Calculated properties

We ran optB88-vdW//r²SCAN+rVV10 on the reaction WOCl4 → WOCl3* + Cl* at a full inhibitor layer of aniline (bound by aniline + OH* → C6H6N* + H2O; 4.5 per nm²), less one molecule per cell, on a-Al2O3 with a surface OH coverage of 7.2 per nm² (1.11 nm² supercell) (remark: not checked against measurements; one patch of a glass that a learned potential made; the slab has a lower form) and found that its reaction energy before product desorption, relative to the separated reactants is 0.94 eV.